DFT results

DFT-r2SCAN gives Hg6S2TeSe3 (space group P1) an avg. distance from Te to its 4 NNs of 2.809 Å.

DFT-HSE06 gives Zn$_3$CdSeTe$_2$S (space group Pm) an avg. distance from Te to its 4 NNs of 2.656 Å and an avg. distance from S to its 4 NNs of 2.478 Å.

DFT-r2SCAN predicts that Zn$_3$CdTeS$_3$ (space group Amm2) has an avg. distance from Te to its 4 NNs of 2.631 Å.

DFT-r2SCAN gives Hg$_2$Cd$_4$S$_3$TeSe$_2$ (space group Cm) an avg. distance from Te to its 4 NNs of 2.791 Å and an avg. distance from Se to its 4 NNs of 2.662 Å.

DFT-r2SCAN predicts that In$_2$Ag$_2$Te$_3$Se (space group C2) has an avg. distance from Te to its 4 NNs of 2.804 Å and an avg. distance from Se to its 4 NNs of 2.653 Å.

DFT-r2SCAN predicts that Zn$_2$Mg$_2$STe$_2$Se (space group Pm) has an avg. distance from Te to its 4 NNs of 2.700 Å and an avg. distance from Se to its 4 NNs of 2.528 Å.